formula & symmetry & system & method & remark & result \\
\hline
V_Mo–H_ad complex (V = vanadium) in free-standing ML 2H-MoTe$_2$ & - & - & HSE06 hybrid DFT & the same atoms are lower as another defect; such sites, shapes and spins missed their lab check & nearest-neighbor H–Te distance in charge state -1 1.68 Å; vertical height of H above the outermost atomic layer of the monolayer, charge state -1 1.36 Å; Bader charge of the H atom in charge state -1 -0.21 e; nearest-neighbor V–Te distance in charge state -2 2.69 Å; Bader charge of the V atom in charge state -2 1.09 e; nearest-neighbor H–Te distance in charge state -2 1.69 Å \\
rhombohedral Bi$_2$Te$_3$ & R-3m & hydrogen in an interstitial position (H$_\text{i}$) & DD-RSH-CAM & - & shortest H–Te bond length, q = +1 1.93 Å; shortest H–Bi bond length, q = -1 1.82 Å \\